{"compound": "amorphous InGaZnO₄ cooled from the melt at 3 K/ps", "system": "In atom (with a share of the trapped electrons; neighbours O at 2.16, 2.30, 2.33 and 2.42 Å; nearest metal Zn at 2.66 Å; 3.46 Å from the defect) at interstitial H (charge -1; as a hydroxyl; nearest metals Zn at 2.3 Å, Zn at 2.6 Å, Zn at 2.6 Å, In at 2.7 Å and Zn at 2.9 Å)", "method": "HSE06 ΔSCF on r2SCAN geometries", "remark": "not checked against measurements; a learned potential made the glass; metals trap two of the electrons, and in HSE06 such forms are almost never as stable as charge +1; includes a lasting rearrangement of the glass; without the cell's charged background, about 0.2 eV higher per unit of positive charge", "In 3d core-level shift (CLS) from the mean In binding energy in the pristine film [eV]": -0.15}